Simulation summary

cubic MoZn₇ in #225
functional: PBEsol, at 300 K with vibrations
mean atomic volume at T = 300 K from the PBEsol functional with lattice vibrations: 14.30 A^3/atom

cubic SrRu₄As₁₂ in #204
functional: PBEsol, at 300 K with vibrations
mean atomic volume at T = 300 K from the PBEsol functional with lattice vibrations: 18.25 A^3/atom

rhombohedral Mo₆Be₂C₇ in #160
functional: PBEsol, at 300 K with vibrations
mean atomic volume at T = 300 K from the PBEsol functional with lattice vibrations: 9.47 A^3/atom

hexagonal Ti₅ZnBi₃ in #193
functional: PBEsol, at 300 K with vibrations
mean atomic volume at T = 300 K from the PBEsol functional with lattice vibrations: 18.65 A^3/atom